Simulation summary

Task: estimate the PBEsol result for tetragonal BBaN$_3$Sr$_2$ [P4/mmm, No. 123] (remark: doubtful: two programs disagree under PBEsol).
Answer: lowest optical phonon at the zone centre (negative if imaginary) 59.62 cm⁻¹